DFT results

Formula	Symmetry	Case	Method	Remark	Result
the gas-phase dissociative ionization e⁻ + HfCl2(NH3) → HfCl2 + NH3⁺ + 2 e⁻	-	-	CCSD(T)//ωB97X-D3(BJ)	not checked against measurements; spin-contaminated	thermochemical threshold energy at 0 K 10.90 eV
amorphous In-Ga oxide (In:Ga = 3:1)	-	In atom (bonded to 6 O; 3.68 Å from the defect) at an O vacancy (charge 0; the missing O was bonded to 2 In and 1 Ga; nearest metals Ga at 1.6 Å, In at 2.0 Å, In at 2.6 Å, In at 2.9 Å and In at 3.7 Å)	HSE06 on r2SCAN geometries	such values missed their lab check, which had only other elements; a learned potential made the glass	quadrupole coupling C_Q of ¹¹⁵In 232 MHz
melt-quenched amorphous InGaZnO<sub>4</sub> (quench rate 3 K/ps)	-	In atom (with a share of the trapped electrons; neighbours O at 2.12, 2.22, 2.27 and 2.28 Å; nearest metal In at 2.82 Å; 4.11 Å from the defect) at interstitial H (charge -1; as a hydroxyl; nearest metals In at 2.3 Å, Ga at 2.5 Å, In at 2.5 Å, Ga at 2.8 Å and Zn at 3.0 Å)	HSE06 ΔSCF on r2SCAN geometries	not checked against measurements; a learned potential made the glass; metals trap two of the electrons, and in HSE06 such forms are almost never as stable as charge +1; without the cell's charged background, about 0.2 eV higher per unit of positive charge	core-level In 3d binding-energy shift (relative to its element's mean in the defect-free film) -0.86 eV
O-deficient site (V_O) with 2 F added, close to the a-HfO<sub>2</sub>/a-InGaZnO<sub>4</sub> interface	-	2.4 Å deep in a-InGaZnO<sub>4</sub>, measured from interface 1	HSE06	one site in one model; includes a wider rearrangement of the stack; a lower structure may be missing; not checked against measurements	binding energy (positive if bound) relative to 2 separate atoms of interstitial F 5.0 Å into the amorphous InGaZnO4 (Fermi level at the VBM of amorphous InGaZnO4) 1.50 eV; binding energy (positive if bound) relative to 2 separate atoms of interstitial F 5.0 Å into the amorphous InGaZnO4 (Fermi level at mid-gap of amorphous InGaZnO4) 1.50 eV; binding energy (positive if bound) relative to 2 separate atoms of interstitial F 5.0 Å into the amorphous InGaZnO4 (Fermi level at the CBM of amorphous InGaZnO4) 1.50 eV
SiF<sub>4</sub>(ads) on Ti<sub>5</sub>Si<sub>3</sub>(0001) with Si/Ti termination	-	-	r2SCAN+rVV10//rev-vdW-DF2	the same calculation in rev-vdW-DF2 missed its lab check; run without spin, with rev-vdW-DF2's change with spin added; the program warned about an electronic state	adsorption energy (negative if bound) -1.63 eV; formation energy (against HF(g), SiH4(g) and H2(g)) -7.17 eV
the gas-phase dissociative ionization e⁻ + HfCl4(NCMe) → HfCl4 + MeCN⁺ + 2 e⁻	-	NCMe: acetonitrile	B2GP-PLYP-D3(BJ)//ωB97X-D3(BJ)	not checked against measurements	thermochemical threshold energy at 0 K 12.87 eV
amorphous indium gallium zinc oxide with an atomic ratio of In:Ga:Zn = 1:1:4	-	O atom (bonded to 1 In, 1 Ga and 2 Zn; 3.03 Å from the defect) at an O vacancy (charge +2; the missing O was bonded to 1 Ga and 3 Zn; nearest metals Zn at 2.2 Å, Zn at 2.4 Å, Ga at 2.4 Å, Zn at 2.6 Å and Ga at 3.1 Å)	r2SCAN	such values missed their lab check; a learned potential made the glass	quadrupole coupling C_Q of ¹⁷O -1.16 MHz; field-gradient asymmetry η 0.32
gas-phase reaction Ru(C2H5)Cp(CO)2 + Si(NH2)4 → Ru(NHSi(NH2)3)Cp(CO)2 + C2H6	-	second reactant: a molecular model of an amino group; surface modeled: silicon nitride	PW6B95-D3(BJ)//ωB97X-D3(BJ)	not checked against measurements; another of the model's groups binds in the highest saddle, which may lie too low	activation enthalpy at 298 K (from separated reactants, singlet path) 165.0 kJ/mol
amorphous indium gallium zinc oxide with an atomic ratio of In:Ga:Zn = 3:1:2	-	O atom (bonded to 3 In and 1 Ga at 1.85 to 2.42 Å), melt-quench model no. 1, without defects	r2SCAN with semicore states	such values missed their lab check; a learned potential made the glass	quadrupole coupling C_Q of ¹⁷O -3.96 MHz
bare Ir(111) surface	-	N atom (in C3H9AlN; bonded to 3 C and Al) of reacted AlH3(NMe3) (split into C3H9AlN (on Ir) and 3 × H (on Ir)), surface concentration Γ = 0.98 nm⁻²	r2SCAN ΔSCF on r2SCAN+rVV10 geometries	not checked against measurements; other products may be lower; the hole is probably overscreened in this small cell	core-level N 1s binding-energy shift (relative to N bonded to 3 C and Al in gaseous AlH3(NMe3), after adding the adsorbate-free surface's work function) 1.40 eV; final-state (screening) part of the N 1s shift (relative to N bonded to 3 C and Al in gaseous AlH3(NMe3), after adding the adsorbate-free surface's work function) -1.70 eV
gaseous CoHCl2	-	name: dichlorohydridocobalt	ωB97M-V without VV10//ωB97X-D3(BJ)	-	dipole moment 0.08 D
aqueous cleavage of the Sb-O bond of Sb(OH)2-OSb(OH)2 (a cluster model of the native oxide of a III-V compound of Sb) by OH⁻	-	with 3 extra explicit water molecules and 1 M etchant, via an associative route other than the lowest route identified	LC-ωPBE-D3(BJ)/SMD//B3LYP-D4	this method missed its lab check	Gibbs energy barrier at 25 °C (largest rise from the reactants or any minimum reached first) 32.3 kJ/mol
pristine Ru(10-10)	-	reaction MoO2Cl2 → MoOCl2* + O*, in-plane cell area 0.92 nm², pressure of the gas 10 Pa	transition-state theory on r2SCAN+rVV10	this method missed its lab check on sticking probabilities; a higher saddle may lie on the way; r2SCAN+rVV10's magnetism here may be an artefact; with estimated vibrations	log10 of the prefactor of the reaction from the adsorbed state in s⁻¹ (250 °C) 13.4; log10 of the rate constant of the reaction from the adsorbed state in s⁻¹ (250 °C) 6.5
gas-phase dissociative electron attachment e⁻ + Ir(acac)(CO)2 → Ir(CO)2 + acac⁻	-	acac: acetylacetonato	PBE0-D3(BJ)//ωB97X-D3(BJ)	not checked against measurements	thermochemical threshold energy at 0 K 1.83 eV
dissociation of adsorbed Ta(CO)<sub>2</sub> into adsorbed Ta(CO) and CO on the Al-terminated Al<sub>3</sub>Ta(110) surface	-	-	optB88-vdW//rev-vdW-DF2	this method puts whole depositions too far uphill	reaction energy (each species adsorbed separately) 0.98 eV
Pt2Ga	Pmma	r2SCAN structure, axes b < c < a	PBEsol	-	product ρλ of resistivity and mean free path (constant mean free path, along a) 60.4 ×10⁻¹⁶ Ω m²; product ρλ of resistivity and mean free path (constant mean free path, along b) 41.1 ×10⁻¹⁶ Ω m²; product ρλ of resistivity and mean free path (constant mean free path, along c) 81.7 ×10⁻¹⁶ Ω m²; product ρλ of resistivity and mean free path (constant mean free path, from the conductivity's mean over directions) 56.4 ×10⁻¹⁶ Ω m²